NiCo in P2/m by BEEF-vdW (remark: doubtful: it includes the strain energy of another functional's geometry) → formation energy from the elements 0.01 eV/atom
ScPtAgZn in F-43m by r2SCAN meta-GGA → formation energy from the elements -0.65 eV/atom
Mn3SnC in Cmcm by r2SCAN meta-GGA (remark: doubtful) → formation energy from the elements -0.06 eV/atom
Co3Si in Pm-3m by DFT (PBEsol) → formation energy from the elements -0.33 eV/atom
CuAgC8N6 in Cm by rev-vdW-DF2 → formation energy from the elements 0.42 eV/atom
HgP2 in Cm by PET-OMat-S (machine-learned potential) → formation energy from the elements 0.01 eV/atom
CdMn2Br6 in P-31m by DFT-LDA (remark: doubtful: it includes the strain energy of another functional's geometry) → formation energy from the elements -0.89 eV/atom
Cd4HgSSe4 in Imm2 by HSE06 hybrid DFT → formation energy from the elements -0.67 eV/atom
Hf3ZrS4Te4 in Pm by HSE06+D3(BJ) (remark: doubtful: it includes the strain energy of another functional's geometry) → formation energy from the elements -1.40 eV/atom
Y6Ga6SeS2 in C2/m by DFT (PBEsol) → formation energy from the elements -1.27 eV/atom
Pt3Ir2Co in Cmmm by r2SCAN+rVV10 (remark: doubtful: it includes the strain energy of another functional's geometry) → formation energy from the elements 0.05 eV/atom
AgCu2MnSe4 in I-42m by r2SCAN meta-GGA (remark: doubtful: it includes the strain energy of another functional's geometry) → formation energy from the elements -0.29 eV/atom